Computed values

crystal & space group & method & result \\
\hline
SrCd₂N₂ & No. 164 & HSEsol & calculated Eg^dir 0.490 eV \\
LaFe₂Ga & No. 194 & PET-OMat-S (machine-learned potential) & Hill-averaged shear modulus GH 34.99 GPa; Hill-averaged Young's modulus 92.24 GPa; stiffness matrix element C11 166.8 GPa; stiffness matrix element C12 75.43 GPa; stiffness matrix element C13 34.84 GPa; stiffness matrix element C33 146.0 GPa \\